Q: What does LDA give for L12 Fe₃Al (remark: doubtful)?
A: The mean carrier speed at the Fermi energy is 2.588 10⁵ m/s.

Task: estimate the WC result for SnSb3 in I4/mmm (remark: doubtful).
Answer: mean carrier speed at the Fermi energy 8.756 10⁵ m/s